The removal of one surface atom as GaCl3(g) on GaN(0001) with a mixed termination of 75% Ga–NH2 and 25% Ga–NH3, after Cl replaces 2.9 × 10¹⁴ NH2 per cm² (1.05 nm² cell) was studied in r²SCAN+rVV10 (remark: not checked against measurements; an upper bound; the polar slab has an unscreened field), where its lowest removal energy found among the sites, with any ligands supplied by the surface equals 7.74 eV.
Within RPBE//r²SCAN+rVV10, the removal of one surface atom as GeF2(g) on Ge(100)(2×1)-Cl (one Cl atop each dimer atom) with 1.6 F per nm² substituted for Cl (1.28 nm² cell) (remark: not checked against measurements; an upper bound) is found to have a lowest removal energy found among the sites, with any ligands supplied by the surface of 1.31 eV.
The removal of one surface atom as ZrCl4(g) on rearranged configuration of clean monoclinic ZrO2(001) after HCl adsorption at 8.4 molecules/nm² (1.07 nm² cell) was studied in rev-vdW-DF2//r²SCAN+rVV10 (remark: not checked against measurements; a rebuilt layer, which a real surface needn't reach; an upper bound), where its lowest removal energy found among the sites, with any ligands supplied by the surface equals 1.72 eV.
The removal of one surface atom as NO(g) on O adsorbed on clean cubic TaN(100), coverage 20.8 nm⁻² (0.77 nm² cell) was studied in rev-vdW-DF2//r²SCAN+rVV10 (remark: not checked against measurements; a rebuilt layer, which a real surface needn't reach; an upper bound; r2SCAN+rVV10's magnetism here may be an artefact; the slab may be too thin; the starting surface has a lower form), where its lowest removal energy found among the sites, with any ligands supplied by the surface equals 8.25 eV.